Crystal	Space group	Method	Remark	Result
CrNiF6	R-3	rMS-RPBEl	doubtful: it includes the strain energy of another functional's geometry	E$_f$ -2.07 eV per atom
Nb-Mo compound NbMo$_5$	P4/mmm, #123	BLYP	-	near-Fermi-level density of states (DOS, window half-width ≈ 0.2 eV) 0.633 states/eV per atom